Simulation summary

- Rb2VSeCl5 in I4mm, #107: r2SCAN 50th-percentile optical transition energy 3.917 eV
- AgH2OCl in Pmma, #51, +2% equibiaxial strain in (001): MGGAC 50th-percentile optical transition energy 9.792 eV
- calcium lead oxide (CaPb2O5) in P-1, #2: SCAN 50th-percentile optical transition energy 4.713 eV
- 2H-WSe2 in P63/mmc: HSE06 50th-percentile optical transition energy 4.922 eV
- alpha-TeO2: r2SCAN 50th-percentile optical transition energy 6.506 eV
- Ge2TeS3 in C2, -0.5% uniaxial strain along [010]: r2SCAN 50th-percentile optical transition energy 5.207 eV, strain energy per atom 0.092 meV atom⁻¹, longitudinal stress in uniaxial tension (+) or compression (−) -0.126 GPa
- tin gallium fluoride (SnGaF5) in C2/c, #15: r2SCAN 50th-percentile optical transition energy 8.300 eV
- zirconium palladium indium phosphide (Zr2Pd2InP) in I-42d, #122, +2.25% equibiaxial strain in (100): WC 50th-percentile optical transition energy 2.271 eV
- Rb2Al2Se3S in Pm, #6: r2SCAN 50th-percentile optical transition energy 7.085 eV
- calcium niobium vanadium oxide (CaNbVO6) in Cm, #8, under +1.5% shear between [010] and [100]: r2SCAN 50th-percentile optical transition energy 6.650 eV, strain energy per atom 0.487 meV atom⁻¹, τ_shear 0.788 GPa
- InNbP2O8 in C2/m: r2SCAN 50th-percentile optical transition energy 6.570 eV
- Al2GeS in I-42d, #122: mBJ 50th-percentile optical transition energy 4.438 eV
- HfGeO4 in Cmmm, #65, -3.6% equibiaxial strain in (100): PBEsol 50th-percentile optical transition energy 9.624 eV, strain energy per atom 53.67 meV atom⁻¹, average of the two in-plane principal stresses (tension taken as positive) -23.08 GPa
- In4AlP4Sb in Imm2, #44, external pressure of 2 GPa: MGGAC 50th-percentile optical transition energy 4.923 eV
- barium zinc selenide (Ba3ZnSe4) in R-3c, #167: PBEsol 50th-percentile optical transition energy 5.204 eV
- double perovskite Ba2YSbO6: r2SCAN 50th-percentile optical transition energy 9.622 eV